First-principles data

Calculations on the band of the Hf-O stretch of O bonded to C and Hf (the lower in wavenumber of 2 such; one mode per cell) at the reacting site after the step O-H* + Hf(OEt)4 → O-Hf(OEt)3* + EtOH on α-cristobalite SiO2(101) with a single-silanol density of 4.9 nm⁻² (1.6 nm² surface cell) with rev-vdW-DF2 (remark: such values missed their lab check in r2SCAN+rVV10; the product may have lower forms) yield a harmonic wavenumber of 501 cm-1.
With HSE06+D3(BJ)//r2SCAN+rVV10, we obtain for Sn6 cluster on H-terminated Si(111) (one H per top Si atom) (best structure from the search, no reaction with the substrate) (remark: the same calculation in r2SCAN+rVV10 missed its lab check; the intact adatom is only metastable) a binding energy per atom against isolated adatoms (positive if bound) of 1.85 eV.
With r2SCAN, we obtain for an In atom (bonded to 5 O; 3.08 Å from the defect) at an O vacancy holding one H (charge -1; as H on metal; the missing O was bonded to 1 In and 2 Ga; nearest metals Ga at 1.7 Å, Ga at 2.1 Å, Ga at 2.5 Å, In at 3.2 Å and In at 3.4 Å) in amorphous In-Ga-Zn oxide (In:Ga:Zn = 1:2:1) (remark: such values missed their lab check, which had only other elements; a learned potential made the glass; metals trap two of the electrons, and in HSE06 such forms are almost never as stable as charge +1; includes a lasting rearrangement of the glass) a quadrupole coupling C_Q of ¹¹⁵In of -285 MHz and a field-gradient asymmetry η of 0.50.
With TASK on r2SCAN geometries, we obtain for MgZnO2 (Pmc21) with Ce replacing 6.25% of the Zn atoms, i.e. 1.3×10²¹ Ce atoms per cm³ (ordered alloy supercell, periodic charge-neutral doping, pristine r2SCAN lattice constants, SOC not included) (remark: the same calculation in HSE06 missed its lab check) a rise of the absorption edge (undoped host with as many electrons in rigid bands) of 1.032 eV, an optical effective mass (undoped host with as many electrons in rigid bands) of 0.515 m_e and a unscreened plasma energy (undoped host with as many electrons in rigid bands) of 1.88 eV.
Calculations on reacted SiH2I2 (split into H2ISi (on As) and I (on Ga)) on pristine GaAs (110) facet (adsorbate coverage of 0.74 per nm²) with r2SCAN on r2SCAN+rVV10 geometries (remark: other products may be lower) yield a shift of the vacuum level by the adsorbate (relative to the adsorbate-free surface) of 0.01 eV.
With optB88-vdW//rev-vdW-DF2, we obtain for Si2H6 adsorbed on Cl-precovered (8.9 nm⁻²) Si-terminated Mo3Si(110) (supercell area of 1.35 nm²) (remark: the same calculation in rev-vdW-DF2 missed its lab check on clean surfaces; an adsorbed state may be short-lived; an adsorbate has partly split; it binds differently on the clean surface) a change in adsorption energy from the clean surface (positive if weaker) of 1.19 eV.
With PBEsol on rescaled r2SCAN geometries, we obtain for a freestanding 2.86-nm-thick (001)-oriented thin film of Al3Ru2 (space group I4/mmm) (slab of 20 atomic layers cleaved to leave Al 1.26 Å above the underlying Ru plane on each face) (remark: this method missed its lab check on elements' work functions) a work function of 3.33 eV.
With HSE06, we obtain for the point defect Al(Si) in zircon (ZrSiO4) (M_tot = 1 μ_B at q = 0, M_tot = 0 μ_B at q = -1) (remark: the same atoms are lower as another defect; such energies were too low in their lab check) a vertical emission energy if radiative (electron capture at charge 0) of 4.49 eV and a vertical photoionization energy (hole release from charge 0) of 1.97 eV.